{"compound": "CuAg2Mg", "system": "(100)-oriented film, ~10 Å thick ({110} of the parent tetragonal lattice), outermost Ag replaced by Au", "method": "HSE12s+SOC", "workfunction [eV]": 4.16}
{"compound": "tetragonal Ru3MoTi4", "space_group": "P4/mmm", "system": "Nb-for-Ti substitution (NbTi) (next to 8 Ru), 1 out of 16", "method": "r²SCAN+D3(BJ)", "substitution energy [eV]": 0.82}